Within DFT (LDA), the (110) face of Al3Sc5 (P4/mmm, No. 123) (film thickness 11.0 Å) is found to have a work function of 2.99 eV.